Simulation summary

| compound | symmetry | system | theory | V/N [Å^3/atom] |
|---|---|---|---|---|
| B20 cobalt monosilicide | #198 | +2.4% [110] uniaxial strain | DFT-PBEsol | 10.7 |
| TaMoRu4Pt2 | I4/mmm | - | DFT-HSE06 | 14.3 |
| monoclinic MgZn2Ge3As6 | #5 | - | HSEsol | 22.7 |
| TaIrNiAl | R3m | - | DFT-r2SCAN | 14.3 |
| cubic ScLaCuGa | #216 | - | DFT-HSE06 | 22.4 |
| Cs4TlI4Cl | I4 | +0.8% uniaxial strain along [100] | PET-OMAD-S (machine-learned potential) | 50.5 |
| CdHfZn4 | P6/mmm | - | DFT-PBEsol | 16.3 |
| tetragonal ZrTi2Al4 | #139 | - | DFT-r2SCAN | 17.2 |
| Pt6AgSb | Fm-3m | - | DFT-HSE06 | 15.9 |
| CaMg2Ag2 | I4/mmm | - | PET-MAD-S 1.6 (machine-learned potential) | 23.3 |
| tetragonal Mg5Y | #123 | - | MACE-MPA-0 (machine-learned potential) | 24.5 |
| tetragonal MgBi2O6 | #136 | - | AM05 | 13.0 |
| tetragonal Pt8Sn | #139 | - | PET-OMat-S (machine-learned potential) | 16.0 |
| GaAlNAs | P3m1 | at 3 GPa | PET-OMat-S (machine-learned potential) | 16.5 |
| monoclinic ordered Rb0.5K1.5N2F | #8 | external pressure of 15 GPa | DFT (LDA) | 13.4 |
| tetragonal ScSbSe | #139 | - | HSE12s | 22.8 |
| trigonal MnRu3Ga2 | #164 | - | DFT (LDA) | 12.8 |
| TiZnGa2 | P4/mmm | - | DFT-PBEsol | 14.6 |
| rhombohedral TiAs2S6 | #146 | +1.5% isotropic strain within the (0001) plane | PET-OMAD-S+D3(BJ) (machine-learned potential) | 21.7 |
| tetragonal MoFe2ScN | #123 | - | DFT-HSE06 | 13.3 |
| trigonal HfNbGaC | #164 | - | DFT-PBEsol | 15.0 |
| trigonal Hf2ZrS3Se3 | #156 | external pressure of 2 GPa | optB88-vdW | 23.1 |
| tetragonal GaAl2P2Sb | #119 | -3.6% [001] uniaxial strain | rSCAN | 22.8 |
| RbK2LaBr6 | R3 | +0.5% biaxial strain in the (0001) plane | WC | 40.2 |
| Cu2HgSiSeS2Te | Cm | -1% uniaxial strain along [100] | DFT-PBEsol | 21.5 |
| PtTeF2 | P21/m | - | rev-vdW-DF2 | 17.7 |
| tetragonal Zn4O3S | #121 | external pressure of 4 GPa | CHGNet 0.3.0 (machine-learned potential) | 13.7 |
| rhombohedral HgRhF6 | #148 | - | DFT-r2SCAN | 14.0 |
| Ga3SbNAs3 | Amm2 | - | BEEF-vdW | 23.1 |
| trigonal ordered Mg0.75Zn0.25O | #156 | -0.75% isotropic strain within the (0001) plane | DFT (LDA) | 11.5 |
| tetragonal LaCuAuGe2 | #119 | - | WC | 19.2 |
| orthorhombic ordered In0.2Ga0.2Al0.6P | #44 | -0.5% isotropic strain within the (001) plane | DFT-PBEsol | 21.2 |